TaN (tantalum nitride) [P-6m2, hexagonal], interstitial Br diffusion, in its equilibrium configuration Br kicks out a host N atom and occupies its site by r²SCAN (remark: not checked against measurements; the small cell strains the interstitial, raising its energy; the small cell strains the saddle, raising its energy; a lower path may have been missed; reaching this path from the most stable site may cost more) → migration barrier for diffusion along [001] (without zero-point energy) 5.43 eV, migration barrier for diffusion along [001] (with zero-point energy) 5.41 eV